Simulation summary

compound  space group  functional  volume [Å³ per atom]
Rh2Th2O7  Fd-3m, #227  r2SCAN+U  13.0